Simulation summary

1. SnRuSe (P21/c): r²SCAN energy of formation -0.26 eV per atom
2. Pd4Pt4Sb (I4/mmm): r²SCAN energy of formation -0.20 eV per atom
3. PdZnCuO4 (Imma): r2SCAN+U energy of formation -1.00 eV per atom
4. LaBa4S5 (I4/m): r2SCAN+rVV10 energy of formation -2.42 eV per atom
5. BaFe(PO4)2 (C2/m): r2SCAN+U energy of formation -2.47 eV per atom
6. Bi2OsNiZr2 (I-42d): r²SCAN energy of formation -0.42 eV per atom
7. PbCo6Y12 (Im-3): r²SCAN energy of formation -0.18 eV per atom
8. GaIn2Pd4Sr (R-3m): r²SCAN energy of formation -0.62 eV per atom
9. CoCuTl2O4 (Fddd): r2SCAN+U+rVV10 energy of formation -0.75 eV per atom
10. CsI2 (I4/mmm): r2SCAN+rVV10 energy of formation -1.20 eV per atom
11. UHgCl4 (C2/c): r2SCAN+rVV10 energy of formation -1.70 eV per atom
12. VAt2 (P-3m1): r2SCAN+rVV10 energy of formation -0.58 eV per atom